{"compound": "M'-YTaO4", "space_group": "P2/c", "system": "holes", "method": "HSE06 + spin-orbit coupling", "Seebeck coefficient at 600 K (doping 1e+18 per cm³) [μV/K]": 721, "Seebeck coefficient at 600 K (doping 1e+19 per cm³) [μV/K]": 523, "Seebeck coefficient at 600 K (doping 1e+20 per cm³) [μV/K]": 329, "Seebeck coefficient at 600 K (doping 1e+21 per cm³) [μV/K]": 163}
{"compound": "PdP3O9", "space_group": "P-1, triclinic", "system": "at 300 K", "method": "r²SCAN", "frequency below which heat is carried (50%) [cm-1]": 52, "frequency below which heat is carried (90%) [cm-1]": 204}
{"compound": "Ag2Cr2O7", "space_group": "C2/m", "method": "r²SCAN", "mean on site force constant (Ag) [N/m]": 63, "mean on site force constant (Cr) [N/m]": 894, "mean on site force constant (O) [N/m]": 246}
{"compound": "SbB2O4F", "space_group": "P32, trigonal", "system": "at 300 K", "method": "r²SCAN", "lattice thermal conductivity [W/(m K)]": 2.7, "isotopically pure lattice thermal conductivity [W/(m K)]": 2.7, "lattice thermal conductivity in 100 nm grains [W/(m K)]": 2.0, "lattice thermal diffusivity [mm²/s]": 1.2, "isochoric heat capacity [MJ/(m³ K)]": 2.32, "heat capacity weighted anharmonic linewidth percent of frequency": 1.9}
{"compound": "BeSnAsP", "space_group": "I212121", "method": "r²SCAN", "rms displacement at 298 K (Be, a) [Å]": 0.095, "rms displacement at 298 K (Be, b) [Å]": 0.095, "rms displacement at 298 K (Be, c) [Å]": 0.094, "rms displacement at 298 K (Sn, a) [Å]": 0.083, "rms displacement at 298 K (Sn, b) [Å]": 0.083, "rms displacement at 298 K (Sn, c) [Å]": 0.085}
{"compound": "Sr4Zn6F19", "space_group": "I23", "method": "r²SCAN", "rms displacement along one axis at 0 K (Sr) [Å]": 0.043, "rms displacement along one axis at 0 K (Zn) [Å]": 0.045, "rms displacement along one axis at 0 K (F) [Å]": 0.066}
{"compound": "Zn2BeO3", "space_group": "Imm2, orthorhombic", "method": "r²SCAN", "remark": "without LO-TO splitting", "highest zone-center phonon frequency [cm-1]": 748}
{"compound": "Ta2S3", "space_group": "P6322, hexagonal", "method": "r²SCAN", "mean phonon frequency [cm-1]": 254, "Debye temperature of the mean phonon frequency [K]": 488, "widest phonon gap [cm-1]": 111, "zero point energy [meV/atom]": 47.3, "isochoric specific heat at 298 K [J/(g K)]": 0.236}